Crystal & Symmetry & Case & Functional & Remark & Result \\
\hline
Sr$_{3}$In$_{2}$O$_{6}$ & I4/mmm, tetragonal & (001) biaxial strain, ε = -1.5% & HLE16 & - & hole effective mass (harmonic mean over directions) 1.421 mₑ \\
ordered K$_{0.5}$Rb$_{2.5}$CuBr$_{2}$ & C2/m, monoclinic & - & HSE06 & doubtful & hole effective mass (harmonic mean over directions) 1.650 mₑ \\
GaB$_{2}$N$_{2}$As & Fmm2, orthorhombic & - & LAK & - & hole effective mass (harmonic mean over directions) 0.955 mₑ \\
Cs$_{2}$Hg$_{2}$S$_{3}$ & C2/m, monoclinic & - & PBEsol & - & hole effective mass (harmonic mean over directions) 0.468 mₑ \\
C$_{6}$H$_{2}$B$_{2}$Cl$_{2}$Se$_{4}$ & P-1, triclinic & (001) biaxial strain, ε = -1% & LDA & doubtful & hole effective mass (harmonic mean over directions) 2.671 mₑ \\
Ba$_{2}$La$_{2}$O$_{5}$ & P2$_{1}$/c, monoclinic & - & PBEsol & doubtful & hole effective mass (harmonic mean over directions) 2.836 mₑ \\
ordered Sb$_{2}$S$_{1.5}$SeTe$_{0.5}$ & P3m1, trigonal & - & MVS & - & hole effective mass (harmonic mean over directions) 2.244 mₑ \\
NaBaZnSb & F-43m, cubic & constrained to the NaBaHgSb lattice & r2SCAN & doubtful & hole effective mass (harmonic mean over directions) 0.680 mₑ \\
CuNCO & Cmcm, orthorhombic & at 8 GPa & GLLB-SC & - & hole effective mass (harmonic mean over directions) 1.235 mₑ \\
SO$_{2}$ & Aea2, orthorhombic & at 3 GPa & r2SCAN & - & hole effective mass (harmonic mean over directions) 1.593 mₑ \\
CaMg$_{3}$Ge$_{8}$O$_{20}$ & Pm, monoclinic & - & mBJ & doubtful & hole effective mass (harmonic mean over directions) 3.106 mₑ \\
Ag$_{3}$HfF$_{7}$ & Cm, monoclinic & - & PBEsol & doubtful & hole effective mass (harmonic mean over directions) 5.788 mₑ \\
InSiTe3 & - & sheet, +1.5% biaxial strain in its plane & LDA & - & hole effective mass (harmonic mean over directions) 0.303 mₑ; E$_{strain}$ 3.778 meV/atom; avg. in-plane σ$_{2D}$ (tension > 0) 1.047 N/m \\
ordered Ge$_{0.75}$Si$_{0.25}$C & P-6m2, hexagonal & -1% uniaxial deformation along [11-20] & HLE16 & - & hole effective mass (harmonic mean over directions) 0.976 mₑ \\
C$_{12}$H$_{14}$Cl$_{2}$P$_{2}$O$_{8}$ & P-1, triclinic & - & mTASK & doubtful & hole effective mass (harmonic mean over directions) 3.728 mₑ \\
anti-K2NiF4-type K$_{4}$OBr$_{2}$ & - & +2% uniaxial deformation along [110] & r2SCAN & doubtful & hole effective mass (harmonic mean over directions) 1.629 mₑ \\